DFT results

1. KHg2 (space group Imma), (110) facet, 4.3 Å film: DFT (LDA) (remark: doubtful) electronic DOS in a window of about ±0.2 eV centered on the Fermi energy 0.589 states/eV per atom
2. Ti4CoAlN2 (space group P-6m2), (11-20) surface, 7.3 Å film: DFT (PBEsol) electronic DOS in a window of about ±0.2 eV centered on the Fermi energy 0.766 states/eV per atom